{"compound": "Ge3O8Zr", "space_group": "Cmmm", "method": "HSE03", "calculated band gap [eV]": 3.79}
{"compound": "BrClLi6O2", "space_group": "P4/mmm", "system": "biaxially strained by -1% in the (001) plane", "method": "DFT (LDA)", "energy relative to the unstrained cell [meV/atom]": 0.901, "mean in-plane stress, positive in tension [GPa]": -1.272}
{"compound": "F7Fe3Li", "space_group": "C2/c", "method": "PBE+U", "magnetic moment [μB/atom]": 0.00}
{"compound": "Br3HgK", "space_group": "R3c", "method": "revPBE+D3(BJ)", "remark": "doubtful: it includes the strain energy of another functional's geometry", "formation energy [eV/atom]": -1.19, "observed": "Br3HgK (phase not stated): formation enthalpy = -550.2 kJ/mol"}
{"compound": "InN2Sc", "space_group": "P4/mmm", "method": "DFT (LDA)", "remark": "doubtful", "hole mass (harmonic mean over directions) [m_e]": 0.517}
{"compound": "GaLiOTe", "space_group": "P3m1", "method": "SevenNet-l3i5 (machine-learned potential)", "formation energy [eV/atom]": -0.85}
{"compound": "Cl4Fe3Ga3N4", "space_group": "Imm2", "system": "biaxially strained by +2.4% in the (001) plane", "method": "DFT-PBEsol", "volume [Å³/atom]": 14.7}
{"compound": "La2O6RuSc", "space_group": "P4/mmm", "method": "DFT (r2SCAN)", "magnetic moment [μB/atom]": 0.10}